{"formula": "DyTiO3Cl", "sg": "C2/m, No. 12", "xc": "DFT (r2SCAN)", "B/G": 2.33, "longitudinal wave velocity [km/s]": 5.45, "shear-wave speed cs [km/s]": 2.85, "vm [km/s]": 3.19, "characteristic Debye temperature Θ [K]": 386, "κL,min [W/(m K)]": 1.0}
{"formula": "Ir2CoSi", "sg": "Cmcm", "xc": "DFT (r2SCAN)", "remark": "metallic, and in good metals electrons carry most of the heat", "B/G": 2.31, "longitudinal wave velocity [km/s]": 5.13, "shear-wave speed cs [km/s]": 2.68, "vm [km/s]": 3.00, "characteristic Debye temperature Θ [K]": 380, "κL,min [W/(m K)]": 1.1}
{"formula": "AgCu2TeSe", "sg": "P21/m", "xc": "DFT (r2SCAN)", "remark": "metallic, and in good metals electrons carry most of the heat", "B/G": 4.36, "longitudinal wave velocity [km/s]": 2.77, "shear-wave speed cs [km/s]": 1.16, "vm [km/s]": 1.31, "characteristic Debye temperature Θ [K]": 142, "κL,min [W/(m K)]": 0.37}
{"formula": "Y2ScGa9", "sg": "P4/mmm, No. 123", "xc": "DFT (r2SCAN)", "remark": "metallic, and in good metals electrons carry most of the heat", "B/G": 1.86, "longitudinal wave velocity [km/s]": 4.49, "shear-wave speed cs [km/s]": 2.52, "vm [km/s]": 2.80, "characteristic Debye temperature Θ [K]": 316, "κL,min [W/(m K)]": 0.76}
{"formula": "La2Ti3O9", "sg": "P-1", "xc": "DFT (r2SCAN)", "B/G": 3.35, "longitudinal wave velocity [km/s]": 6.02, "shear-wave speed cs [km/s]": 2.78, "vm [km/s]": 3.13, "characteristic Debye temperature Θ [K]": 394, "κL,min [W/(m K)]": 1.2}
{"formula": "Cu3SnSe3S", "sg": "Cm, No. 8", "xc": "DFT (r2SCAN)", "remark": "metallic, and in good metals electrons carry most of the heat", "B/G": 2.85, "longitudinal wave velocity [km/s]": 4.32, "shear-wave speed cs [km/s]": 2.11, "vm [km/s]": 2.37, "characteristic Debye temperature Θ [K]": 254, "κL,min [W/(m K)]": 0.61}
{"formula": "thallium triiodide", "sg": "Pnma, No. 62", "xc": "r²SCAN+rVV10", "B/G": 2.61, "longitudinal wave velocity [km/s]": 1.99, "shear-wave speed cs [km/s]": 1.00, "vm [km/s]": 1.12, "characteristic Debye temperature Θ [K]": 98, "κL,min [W/(m K)]": 0.19}
{"formula": "La5ZnIn4", "sg": "P4/mmm, No. 123", "xc": "DFT (r2SCAN)", "remark": "metallic, and in good metals electrons carry most of the heat", "B/G": 2.09, "longitudinal wave velocity [km/s]": 3.47, "shear-wave speed cs [km/s]": 1.87, "vm [km/s]": 2.09, "characteristic Debye temperature Θ [K]": 200, "κL,min [W/(m K)]": 0.41}
{"formula": "BaNiF5", "sg": "P212121, No. 19", "xc": "r²SCAN+U", "B/G": 2.06, "longitudinal wave velocity [km/s]": 4.22, "shear-wave speed cs [km/s]": 2.29, "vm [km/s]": 2.55, "characteristic Debye temperature Θ [K]": 319, "κL,min [W/(m K)]": 0.86}
{"formula": "Ba2Ca(HPO4)2(H2PO4)2", "sg": "P21/c", "xc": "DFT (r2SCAN)", "B/G": 2.19, "longitudinal wave velocity [km/s]": 5.19, "shear-wave speed cs [km/s]": 2.77, "vm [km/s]": 3.09, "characteristic Debye temperature Θ [K]": 405, "κL,min [W/(m K)]": 1.2}
{"formula": "HfZr2Ni9", "sg": "P4/mmm", "xc": "DFT (r2SCAN)", "remark": "metallic, and in good metals electrons carry most of the heat", "B/G": 2.39, "longitudinal wave velocity [km/s]": 5.54, "shear-wave speed cs [km/s]": 2.87, "vm [km/s]": 3.21, "characteristic Debye temperature Θ [K]": 409, "κL,min [W/(m K)]": 1.1}
{"formula": "K2Co3V2O8(OH)2", "sg": "C2/m, No. 12", "xc": "r²SCAN+U", "B/G": 2.20, "longitudinal wave velocity [km/s]": 5.46, "shear-wave speed cs [km/s]": 2.91, "vm [km/s]": 3.25, "characteristic Debye temperature Θ [K]": 422, "κL,min [W/(m K)]": 1.2}
{"formula": "K3La(PO4)2", "sg": "P21/m, No. 11", "xc": "DFT (r2SCAN)", "B/G": 2.25, "longitudinal wave velocity [km/s]": 4.96, "shear-wave speed cs [km/s]": 2.62, "vm [km/s]": 2.93, "characteristic Debye temperature Θ [K]": 357, "κL,min [W/(m K)]": 0.95}
{"formula": "ZrAuZn", "sg": "P-6m2", "xc": "DFT (r2SCAN)", "remark": "metallic, and in good metals electrons carry most of the heat", "B/G": 2.49, "longitudinal wave velocity [km/s]": 4.27, "shear-wave speed cs [km/s]": 2.19, "vm [km/s]": 2.45, "characteristic Debye temperature Θ [K]": 280, "κL,min [W/(m K)]": 0.71}
{"formula": "HfZr5C5", "sg": "C2/m", "xc": "DFT (r2SCAN)", "remark": "metallic, and in good metals electrons carry most of the heat", "B/G": 1.40, "longitudinal wave velocity [km/s]": 7.32, "shear-wave speed cs [km/s]": 4.43, "vm [km/s]": 4.89, "characteristic Debye temperature Θ [K]": 602, "κL,min [W/(m K)]": 1.5}
{"formula": "Ba2Pt6SnP", "sg": "C2/m", "xc": "DFT (r2SCAN)", "remark": "metallic, and in good metals electrons carry most of the heat", "B/G": 3.39, "longitudinal wave velocity [km/s]": 3.56, "shear-wave speed cs [km/s]": 1.64, "vm [km/s]": 1.85, "characteristic Debye temperature Θ [K]": 195, "κL,min [W/(m K)]": 0.48}
{"formula": "α-quartz germania", "measured": "longitudinal speed of sound 4.1 km/s (α-quartz, polycrystal), transverse speed of sound 2.55 km/s (α-quartz, polycrystal); GeO2 (amorphous): Debye temperature 309 K (low-temperature limit)", "xc": "DFT (r2SCAN)", "B/G": 1.51, "longitudinal wave velocity [km/s]": 4.28, "shear-wave speed cs [km/s]": 2.54, "vm [km/s]": 2.81, "characteristic Debye temperature Θ [K]": 350, "κL,min [W/(m K)]": 0.91}
{"formula": "MnTiVSe4", "sg": "Cm, No. 8", "xc": "DFT (r2SCAN)", "B/G": 1.65, "longitudinal wave velocity [km/s]": 4.46, "shear-wave speed cs [km/s]": 2.58, "vm [km/s]": 2.87, "characteristic Debye temperature Θ [K]": 313, "κL,min [W/(m K)]": 0.72}
{"formula": "La3Y2Pd2", "sg": "C2/m, No. 12", "xc": "DFT (r2SCAN)", "remark": "metallic, and in good metals electrons carry most of the heat", "B/G": 2.24, "longitudinal wave velocity [km/s]": 3.18, "shear-wave speed cs [km/s]": 1.68, "vm [km/s]": 1.88, "characteristic Debye temperature Θ [K]": 181, "κL,min [W/(m K)]": 0.38}
{"formula": "V6RuGe", "sg": "Pm-3, No. 200", "xc": "DFT (r2SCAN)", "remark": "metallic, and in good metals electrons carry most of the heat", "B/G": 2.29, "longitudinal wave velocity [km/s]": 6.77, "shear-wave speed cs [km/s]": 3.55, "vm [km/s]": 3.97, "characteristic Debye temperature Θ [K]": 499, "κL,min [W/(m K)]": 1.4}
{"formula": "Sr2Pd3Au", "sg": "R-3m, No. 166", "xc": "DFT (r2SCAN)", "remark": "metallic, and in good metals electrons carry most of the heat", "B/G": 2.54, "longitudinal wave velocity [km/s]": 3.85, "shear-wave speed cs [km/s]": 1.96, "vm [km/s]": 2.20, "characteristic Debye temperature Θ [K]": 238, "κL,min [W/(m K)]": 0.57}
{"formula": "TiPtGa2", "sg": "P4/mmm, No. 123", "xc": "DFT (r2SCAN)", "remark": "metallic, and in good metals electrons carry most of the heat", "B/G": 2.51, "longitudinal wave velocity [km/s]": 4.79, "shear-wave speed cs [km/s]": 2.44, "vm [km/s]": 2.74, "characteristic Debye temperature Θ [K]": 330, "κL,min [W/(m K)]": 0.88}
{"formula": "K2CdPt2O6", "sg": "C2/m, No. 12", "xc": "DFT (r2SCAN)", "B/G": 2.21, "longitudinal wave velocity [km/s]": 4.47, "shear-wave speed cs [km/s]": 2.37, "vm [km/s]": 2.65, "characteristic Debye temperature Θ [K]": 323, "κL,min [W/(m K)]": 0.86}
{"formula": "IrBi2", "sg": "C2/m, No. 12", "xc": "r²SCAN+rVV10", "remark": "metallic, and in good metals electrons carry most of the heat", "B/G": 2.90, "longitudinal wave velocity [km/s]": 2.42, "shear-wave speed cs [km/s]": 1.18, "vm [km/s]": 1.32, "characteristic Debye temperature Θ [K]": 133, "κL,min [W/(m K)]": 0.30}
{"formula": "W2Cr3Fe", "sg": "R-3m, No. 166", "xc": "DFT (r2SCAN)", "remark": "metallic, and in good metals electrons carry most of the heat", "B/G": 2.68, "longitudinal wave velocity [km/s]": 5.74, "shear-wave speed cs [km/s]": 2.87, "vm [km/s]": 3.22, "characteristic Debye temperature Θ [K]": 409, "κL,min [W/(m K)]": 1.2}
{"formula": "FeIr5In4", "sg": "P4/mmm, No. 123", "xc": "DFT (r2SCAN)", "remark": "metallic, and in good metals electrons carry most of the heat", "B/G": 2.97, "longitudinal wave velocity [km/s]": 4.43, "shear-wave speed cs [km/s]": 2.14, "vm [km/s]": 2.40, "characteristic Debye temperature Θ [K]": 283, "κL,min [W/(m K)]": 0.76}
{"formula": "Ba2Cu3O4Br2", "sg": "I4/mmm, No. 139", "xc": "DFT (r2SCAN)", "B/G": 2.25, "longitudinal wave velocity [km/s]": 4.21, "shear-wave speed cs [km/s]": 2.22, "vm [km/s]": 2.48, "characteristic Debye temperature Θ [K]": 269, "κL,min [W/(m K)]": 0.64}
{"formula": "Ca2BiSb2", "sg": "Immm, No. 71", "xc": "r²SCAN+rVV10", "remark": "metallic, and in good metals electrons carry most of the heat", "B/G": 2.22, "longitudinal wave velocity [km/s]": 3.57, "shear-wave speed cs [km/s]": 1.89, "vm [km/s]": 2.12, "characteristic Debye temperature Θ [K]": 203, "κL,min [W/(m K)]": 0.42}
{"formula": "FeAl2(PO4)3", "sg": "P1, No. 1", "xc": "r²SCAN+U", "B/G": 0.46, "longitudinal wave velocity [km/s]": 4.22, "shear-wave speed cs [km/s]": 3.15, "vm [km/s]": 3.39, "characteristic Debye temperature Θ [K]": 409, "κL,min [W/(m K)]": 0.96}
{"formula": "ScRuCu2", "sg": "P4/mmm, No. 123", "xc": "DFT (r2SCAN)", "remark": "metallic, and in good metals electrons carry most of the heat", "B/G": 2.90, "longitudinal wave velocity [km/s]": 5.18, "shear-wave speed cs [km/s]": 2.52, "vm [km/s]": 2.83, "characteristic Debye temperature Θ [K]": 350, "κL,min [W/(m K)]": 0.98}
{"formula": "ScAlGe2", "sg": "I4/mmm, No. 139", "xc": "DFT (r2SCAN)", "remark": "metallic, and in good metals electrons carry most of the heat", "B/G": 1.76, "longitudinal wave velocity [km/s]": 5.28, "shear-wave speed cs [km/s]": 3.00, "vm [km/s]": 3.34, "characteristic Debye temperature Θ [K]": 381, "κL,min [W/(m K)]": 0.93}
{"formula": "V12Ga3Sn", "sg": "Pmmm, No. 47", "xc": "DFT (r2SCAN)", "remark": "metallic, and in good metals electrons carry most of the heat", "B/G": 2.22, "longitudinal wave velocity [km/s]": 5.60, "shear-wave speed cs [km/s]": 2.97, "vm [km/s]": 3.32, "characteristic Debye temperature Θ [K]": 409, "κL,min [W/(m K)]": 1.1}